Computed values

Task: estimate the r2SCAN meta-GGA result for Hf4AgIn5 in P4/mmm.
Answer: wavelength of the reflectance dip 490 nm and reflectance at the dip 49 %

Q: What does r2SCAN meta-GGA give for Fe3PdN in Pm-3m?
A: The wavelength of the reflectance dip is 610 nm and the reflectance at the dip is 45 %.

Q: What does r2SCAN+rVV10 give for La8SiP3Cl4 in R-3m?
A: The wavelength of the reflectance dip is 480 nm and the reflectance at the dip is 18 %.

Task: estimate the r2SCAN meta-GGA result for CaAu2Sb in Pmmm.
Answer: wavelength of the reflectance dip 600 nm and reflectance at the dip 42 %

Q: What does r2SCAN meta-GGA give for Zn6GaAl12 in R-3?
A: The wavelength of the reflectance dip is 700 nm and the reflectance at the dip is 79 %.

Q: What does r2SCAN meta-GGA give for V3FeRu4 in R-3m?
A: The wavelength of the reflectance dip is 600 nm and the reflectance at the dip is 60 %.

Task: estimate the r2SCAN+U result for SrNi3Pd4O12 in Im-3.
Answer: wavelength of the reflectance dip 540 nm and reflectance at the dip 35 %

Q: What does r2SCAN meta-GGA give for PtAg3 in Pm-3m?
A: The wavelength of the reflectance dip is 450 nm and the reflectance at the dip is 45 %.